Calculated properties

| crystal | case | functional | remark | result |
|---|---|---|---|---|
| hcp Ru(0001)/fcc Rh(111) interface | the lowest in energy of 3 small samples, listed from the bottom up, strained by up to 0.3%, close-packed rows parallel, with about 25% of the atoms exchanged at random between the two interfacial planes | PBEsol | the same calculation in r2SCAN missed its lab check; the mixing is imposed, and needn't be stable | work of adhesion (W_adh) between the lower ruthenium and upper rhodium slabs, including the energy to unmix the interface 5.52 J m-2 |
| Ti-terminated rock-salt TiN(111) / bcc W(110) junction | bottom-up, matched 9:10 in-plane cells, ≤ 0.9% lattice strain, aligned close-packed directions | PBEsol | the same calculation in r2SCAN missed its lab check; an idealized interface | adhesion work Wa of W on underlying TiN 5.62 J m-2 |
| N-terminated rock-salt TaN(111) / C11b MoSi2(110) junction | stack order bottom → top, 7:3 coincidence-lattice match, strained by at most 2.6%, twist angle 19° between consecutive crystals' close-packed rows | RPBE | the same calculation in r2SCAN missed its lab check; an idealized interface | adhesion work Wa of MoSi₂ on underlying TaN 0.62 J m-2 |
| B20 CoSi(001) / one sheet of graphene / B20 CoSi(001) junction | bottom-up order, 4:15:4 commensurate surface cells, strain magnitude ≤ 1.5%, twist of 7° then 7° between successive close-packed rows, sheet zigzag rows taken as its close-packed rows | r2SCAN+rVV10 | the same calculation in r2SCAN missed its lab check; an idealized interface; it has moments that may be an artifact; a lower structure may exist | work of adhesion (between the graphene and the upper CoSi) 0.46 J/m² |
| fcc Cu(111) / bcc Mo(110) junction | most stable of 3 small trial structures, stack order bottom-up, domain matching of 10:8 surface cells, strains within 0.9%, 6° in-plane rotation between close-packed directions, random site exchange of ~25% of atoms between the two interfacial planes | RPBE | the same calculation in r2SCAN missed its lab check; the mixing is imposed, and needn't be stable | work of adhesion (W_adh) between the lower copper and upper molybdenum slabs, including the energy to unmix the interface 2.35 J m-2 |
| the Al-terminated θ-CuAl2(110) / 4 atomic planes of Mo2N (fcc metal with ordered N in half of its octahedral holes)(001) / Al-terminated θ-CuAl2(110) junction | listed from the bottom up, matched at 5:6:5 surface cells, strained by up to 3.2%, each crystal's close-packed rows turned from the last one's by 16° then 16° | PBEsol | the same calculation in r2SCAN missed its lab check; an idealized interface; a lower structure may exist | work of adhesion between Mo₂N and upper CuAl₂ 2.35 J m-2 |
| the Si-terminated fluorite CoSi2(111) / 3 atomic planes of Ta-terminated rock-salt TaN(111) / Si-terminated fluorite CoSi2(111) junction | listed from the bottom up, matched at 9:13:9 surface cells, strained by up to 0.4%, each crystal's close-packed rows turned from the last one's by 14° then 14°, the two leads aligned | r2SCAN | this method missed its lab check; an idealized interface | work of adhesion between TaN and upper CoSi₂ 4.03 J m-2 |
| fcc Cu(111) / Al3-terminated C15 Al2La(111) junction | stack order bottom → top, 16:3 coincidence-lattice match, strained by at most 0.8%, twist angle 30° between consecutive crystals' close-packed rows | RPBE | the same calculation in r2SCAN missed its lab check; an idealized interface; a lower structure may exist | Wa for Al₂La over Cu 1.97 J m-2 |